initially clean Si(100)-p(2×2) buckled-dimer surface with Cl at a coverage of 10.2 × 10¹⁴ cm⁻², one impact of a neutral 25 eV Ar atom, incident along the normal, on a line that passes 1.95 Å from Cl 1.1 Å below the top and 1.75 Å from Si 4.3 Å below the top, slab at 0 K, at the moment of the greatest force on the projectile
functional: r²SCAN molecular dynamics
remark: one trajectory, not a mean
net force on the projectile: 13.2 eV/Å
nearest-neighbour projectile–Si separation dNN: 1.84 angstrom
projectile depth coordinate measured from the host's highest atom (positive into the solid): 3.99 angstrom
E_kin,proj: 4.83 eV

clean Pt(111) surface, one impact of a neutral 14.3 eV Xe atom, incident angle 45° (0° = normal), undeflected path 1.08 Å from one Pt and 1.87 Å from a second, both in the topmost layer, sample at 0 K, frame with the highest force on the projectile
functional: r²SCAN molecular dynamics
remark: one trajectory, not a mean
net force on the projectile: 20.8 eV/Å
nearest-neighbour projectile–Pt separation dNN: 2.02 angstrom
projectile depth coordinate measured from the host's highest atom (positive into the solid): -1.56 angstrom
E_kin,proj: 5.96 eV